DFT results

- Hf2CTe (No. 194): DFT-LDA volume 16.7 Å^3/atom